formula, space group, system, method, result, measured
AgCuS, "Pnma, No. 62", "point defect Se_S, 1 in 8", PET-OMat-S (machine-learned potential), substitution energy 0.2 eV, -
ordered In0.25Ga0.75As0.5Sb0.5, "Pm, No. 6", "point defect Ga_i[0], 32-atom cell, from the pure elements", MACE-MPA-0 (machine-learned potential), formation energy 1.2 eV, -
SrMg2N2, "P-3m1, No. 164", -, DFT (PBE), calculated smallest direct gap 1.700 eV, -
cristobalite-like BAsO4, -, -, DFT (PBE), lattice constant a 4.577 Å; lattice constant c 6.862 Å; density 3.458 g/cm³; mean distance to the nearest neighbour 1.519 Å; shortest distance between two atoms 1.480 Å, "a = 4.458, c = 6.796 Å, density 3.64 g/cm³ (tetragonal, 298 K)"